{"compound": "wet chemical oxidation of the Ga-P bond in GaP (cluster model Ga(OH)2(H2O)-PH2) by aqueous Cl2", "system": "microsolvated by 3 additional H2O, c(etchant) = 1 mol/L, oxidation in multiple steps", "method": "LC-ωPBE-D3(BJ)/SMD//B3LYP-D4", "remark": "this method missed its lab check; rough, as its top isn't a saddle; the metal has fewer neighbors than in many solids, so may react far more easily than its film; the metal may hold too few waters; ωB97M-V's barriers on metals are below measured ones", "overall free-energy barrier ΔG‡ (25 °C, largest climb from the reactants or any earlier minimum) [kJ/mol]": 10.7, "log₁₀(k_TST/s⁻¹) per bond (25 °C, [etchant] = 1 M)": 10.9}
{"compound": "wet chemical oxidation of the Si-Ge bond in SiGe (cluster model Si(GeH3)(OH)2-GeH3) by aqueous H2O2", "system": "microsolvated by 3 additional H2O, c(etchant) = 1 mol/L, oxidation in multiple steps", "method": "ωB97M-V/C-PCM//B3LYP-D4", "remark": "this method missed its lab check; ωB97M-V's barriers for Ge and SiGe are far above those from measured etch rates", "overall free-energy barrier ΔG‡ (25 °C, largest climb from the reactants or any earlier minimum) [kJ/mol]": 99.9, "log₁₀(k_TST/s⁻¹) per bond (25 °C, [etchant] = 1 M)": -4.7}
{"compound": "Ge–Ge scission by H3PO4 in aqueous media (germanium modeled as the GeH2(GeH3)–GeH3 cluster)", "system": "3 additional explicit water molecules, 1 M etchant, direct pathway without adduct formation", "method": "PBE0-D3(BJ)/SMD//B3LYP-D4", "remark": "this method missed its lab check; ωB97M-V's barriers for Ge and SiGe are far above those from measured etch rates", "overall free-energy barrier ΔG‡ (25 °C, largest climb from the reactants or any earlier minimum) [kJ/mol]": 168.2, "log₁₀(k_TST/s⁻¹) per bond (25 °C, [etchant] = 1 M)": -16.7}
{"compound": "the aqueous cleavage of the Si-H bond of Si(SiH3)3-H (a cluster model of silicon) by water (helped by HF)", "system": "3 further explicit waters, etchant at 1 mol/L, an alternative to the lowest path found, direct path with no adduct", "method": "r2SCAN-D4/SMD//B3LYP-D4", "remark": "this method missed its lab check", "overall free-energy barrier ΔG‡ (25 °C, largest climb from the reactants or any earlier minimum) [kJ/mol]": 137.3}
{"compound": "HF-mediated Si–Ge bond scission in the SiGe model cluster SiH(GeH3)(SiH3)-GeH3 in water", "system": "3 additional explicit H₂O, etchant at 1 mol L⁻¹, alternative pathway (associative) rather than the lowest found", "method": "r2SCAN-D4/SMD//B3LYP-D4", "remark": "this method missed its lab check; ωB97M-V's barriers for Ge and SiGe are far above those from measured etch rates", "overall free-energy barrier ΔG‡ (25 °C, largest climb from the reactants or any earlier minimum) [kJ/mol]": 103.2}
{"compound": "the aqueous cleavage of the Si-O bond of SiF3-OSi(OH)3 (a cluster model of SiO2) by NH2OH (by its O)", "system": "3 further explicit waters, etchant at 1 mol/L, associative path", "method": "ωB97M-V/SMD//B3LYP-D4", "remark": "this method missed its lab check; a lower path may exist", "overall free-energy barrier ΔG‡ (25 °C, largest climb from the reactants or any earlier minimum) [kJ/mol]": 42.5, "log₁₀(k_TST/s⁻¹) per bond (25 °C, [etchant] = 1 M)": 5.3, "log_10 of the second-order transition-state theory rate constant per bond in M⁻¹ s⁻¹ (25 °C, dilute limit)": 9.4}
{"compound": "wet-etch step in which aqueous HF cleaves the Si-Si bond of the Si(GeH3)2(OH)-SiH3 cluster representing SiGe", "system": "3 additional explicit H₂O, etchant at 1 mol L⁻¹, alternative pathway (associative) rather than the lowest found", "method": "r2SCAN-D4/SMD//B3LYP-D4", "remark": "this method missed its lab check", "overall free-energy barrier ΔG‡ (25 °C, largest climb from the reactants or any earlier minimum) [kJ/mol]": 94.7}
{"compound": "oxidation reaction between H2O2(aq) and the germanium-silicon bond of Ge(OSiH3)2(SiH3)-SiH3 (cluster representation of SiGe with its native oxide on top)", "system": "microsolvated by 3 additional H2O, c(etchant) = 1 mol/L, oxidation in multiple steps", "method": "ωB97M-V/C-PCM//B3LYP-D4", "remark": "this method missed its lab check; ωB97M-V's barriers for Ge and SiGe are far above those from measured etch rates", "overall free-energy barrier ΔG‡ (25 °C, largest climb from the reactants or any earlier minimum) [kJ/mol]": 99.4, "log₁₀(k_TST/s⁻¹) per bond (25 °C, [etchant] = 1 M)": -4.6}
{"compound": "the aqueous cleavage of the In-N bond of In(OH)F(H2O)-NHIn(OH)2(H2O) (a cluster model of InN) by HCl", "system": "3 further explicit waters, etchant at 1 mol/L, its parts already together, a path on which the metal first binds the new group", "method": "ωB97M-V/C-PCM//B3LYP-D4", "remark": "this method missed its lab check; the metal has fewer neighbors than in many solids, so may react far more easily than its film; the metal may hold too few waters; ωB97M-V's barriers on metals are below measured ones; forms with a further bridge, which can be much lower, were left out", "overall free-energy barrier ΔG‡ (25 °C, largest climb from the reactants or any earlier minimum) [kJ/mol]": 73.8, "log10 of the Eyring rate constant per bond (s⁻¹) at 25 °C and 1 M preassociated etchant": -0.1}
{"compound": "aqueous Si–N cleavage in a silicon nitride cluster model (ring Si(NH2)2NH(SiH2NH), site Si(NH2)2-NH, etchant H3PO4)", "system": "3 additional explicit H₂O, etchant at 1 mol L⁻¹, associative reaction path", "method": "ωB97M-V/SMD//B3LYP-D4", "remark": "this method missed its lab check; ωB97M-V's Si-N barriers are far below those from measured etch rates", "overall free-energy barrier ΔG‡ (25 °C, largest climb from the reactants or any earlier minimum) [kJ/mol]": 11.4, "log₁₀(k_TST/s⁻¹) per bond (25 °C, [etchant] = 1 M)": 10.8}
{"compound": "the aqueous cleavage of the Ge-H bond of Ge(GeH3)2F-H (a cluster model of germanium) by HF2⁻", "system": "3 further explicit waters, etchant at 1 mol/L, associative path", "method": "ωB97M-V/SMD//B3LYP-D4", "remark": "this method missed its lab check; ωB97M-V's barriers for Ge and SiGe are far above those from measured etch rates", "overall free-energy barrier ΔG‡ (25 °C, largest climb from the reactants or any earlier minimum) [kJ/mol]": 118.2, "log₁₀(k_TST/s⁻¹) per bond (25 °C, [etchant] = 1 M)": -7.9, "log_10 of the second-order transition-state theory rate constant per bond in M⁻¹ s⁻¹ (25 °C, dilute limit)": -7.9}
{"compound": "aqueous cleavage of the P-O bond of PO(OH)2-OSi(OH)3 (a cluster model of phosphosilicate glass) by F⁻", "system": "3 additional explicit H₂O, etchant at 1 mol L⁻¹, associative reaction path", "method": "ωB97M-V/C-PCM//B3LYP-D4", "remark": "this method missed its lab check", "overall free-energy barrier ΔG‡ (25 °C, largest climb from the reactants or any earlier minimum) [kJ/mol]": 110.4, "log₁₀(k_TST/s⁻¹) per bond (25 °C, [etchant] = 1 M)": -6.6}
{"compound": "aqueous-phase Si–Cl hydrolysis of SiH3-Cl by H2O", "system": "microsolvated by 3 additional waters, in pure water, associative channel", "method": "LC-ωPBE-D3(BJ)/SMD//B3LYP-D4", "remark": "this method missed its lab check", "overall free-energy barrier ΔG‡ (25 °C, largest climb from the reactants or any earlier minimum) [kJ/mol]": 22.1, "log10 of the per-bond transition state theory rate in s⁻¹ at 25 °C in pure H2O": 8.9}
{"compound": "the aqueous cleavage of the B-N bond of B(OH)2-NHBH2 (a cluster model of boron nitride) by HF", "system": "3 further explicit waters, etchant at 1 mol/L, associative path", "method": "r2SCAN-D4/SMD//B3LYP-D4", "remark": "this method missed its lab check", "overall free-energy barrier ΔG‡ (25 °C, largest climb from the reactants or any earlier minimum) [kJ/mol]": 57.2, "log₁₀(k_TST/s⁻¹) per bond (25 °C, [etchant] = 1 M)": 2.8}
{"compound": "acid hydrolysis of the Ti–O bond in the TiO2 cluster model Ti(OH)3-OTi(OH)3 by aqueous H3O⁺", "system": "extra explicit H2O: 3, etchant: 1 mol/L, reaction type: hydrolysis", "method": "ωB97M-V/C-PCM//B3LYP-D4", "remark": "this method missed its lab check; the metal has fewer neighbors than in many solids, so may react far more easily than its film; the metal may hold too few waters; ωB97M-V's barriers on metals are below measured ones; forms with a further bridge, which can be much lower, were left out", "overall free-energy barrier ΔG‡ (25 °C, largest climb from the reactants or any earlier minimum) [kJ/mol]": 45.0, "log₁₀(k_TST/s⁻¹) per bond (25 °C, [etchant] = 1 M)": 4.9}
{"compound": "aqueous cleavage of the Si-N bond of SiF3-NHSiH3 (a cluster model of silicon nitride) by acetic acid", "system": "3 additional explicit H₂O, etchant at 1 mol L⁻¹, alternative pathway (associative) rather than the lowest found", "method": "PBE0-D3(BJ)/SMD//B3LYP-D4", "remark": "this method missed its lab check; rough, as a constrained structure stands in for a saddle; ωB97M-V's Si-N barriers are far below those from measured etch rates", "overall free-energy barrier ΔG‡ (25 °C, largest climb from the reactants or any earlier minimum) [kJ/mol]": 45.8}